First-principles data

r2SCAN+rVV10 gives a free-standing (110) film of 4 cation layers cut from rutile (P42/mnm) SnO2 (2×1 cell, with 2 HCl taken up on each face per 43 Å² cell) (remark: not checked against measurements) a surface stress along the cell's 6.40 Å edge (positive if tensile) of -1.38 N/m, a surface stress perpendicular to the cell's 6.40 Å edge (positive if tensile) of 0.44 N/m and a magnitude of the shear surface stress along the cell's 6.40 Å edge of 0.00 N/m.